formula; space group; system; functional; remark; ΔEf [eV]
Zn6Ir3Mg2; C2/m; neutral vacant Ir site (next to 1 Ir, 3 Mg and 8 Zn), 33 atoms per supercell, pure elements as reference; r²SCAN+SOC; doubtful: it includes the strain energy of another functional's geometry; 1.2
Ga8Te2Se3S3; P1; neutral vacant Ga site (site 5 of 8), 32 atoms per supercell, pure elements as reference; vdW-DF-C09; doubtful: it includes the strain energy of another functional's geometry; 2.1
Zn5Cu2Rh; C2/m; neutral vacant Zn site (next to 4 Rh and 8 Zn), 32 atoms per supercell, pure elements as reference; PBEsol; -; 1.0
W6Ta5Hf; C2/m; neutral interstitial O, 24 atoms per supercell, pure elements as reference; mBEEF; doubtful: it includes the strain energy of another functional's geometry; -3.2
Sn2Ge5Se2Te5; Cm; neutral vacant Te site (site 1 of 5), 42 atoms per supercell, pure elements as reference; PET-MAD-S 1.6 (machine-learned potential); -; 2.2
Zn3Cd5Se8; Cm; neutral vacant Zn site (site 2 of 3), 32 atoms per supercell, pure elements as reference; BEEF-vdW; doubtful: it includes the strain energy of another functional's geometry; 3.0
BiCa; P4/mmm; neutral vacant Bi site, bismuth-rich, 32 atoms/cell; LDA; doubtful: it includes the strain energy of another functional's geometry; 1.3
Co3Ti7; P63mc; neutral vacant Ti site (site 1 of 3), titanium-rich, 40 atoms/cell; PBEsol; -; 2.2
PtTi3C2; P63/mmc; neutral vacant Ti site (6-fold site), 48 atoms per supercell, pure elements as reference; PBEsol; -; 7.6
HfTi4NbN6; P4mm; neutral Ti-on-Nb antisite, 48-atom cell, from the pure elements; HSE06; doubtful: it includes the strain energy of another functional's geometry; -1.5
InPd3La2Si4; P-4m2; neutral In-on-Si antisite defect (site 2 of 3), 30 atoms per supercell, pure elements as reference; PBEsol; -; 1.0
VCu2AgSe4; P-42m; neutral Ag-on-Cu antisite defect, 32 atoms per supercell, pure elements as reference; HSE06; doubtful: it includes the strain energy of another functional's geometry; 0.8
TaNbRu4Rh2; Pmm2; neutral Ru vacancy (site 4 of 4), 32-atom cell, from the pure elements; MACE-MPA-0 (machine-learned potential); -; 2.2
Au3Pd12Mn; P4/mmm; neutral Pd-on-Au antisite defect (site 1 of 2), 32 atoms per supercell, pure elements as reference; SevenNet-0 (machine-learned potential); -; 0.2
La2Cu2GeSn; P-6m2; neutral Sn-on-Ge antisite defect, 24 atoms per supercell, pure elements as reference; r²SCAN; -; 0.2
Sn4Pb2Se5Te; P3m1; neutral Pb self-interstitial, 36 atoms per supercell, pure elements as reference; HSE06; doubtful: it includes the strain energy of another functional's geometry; 1.9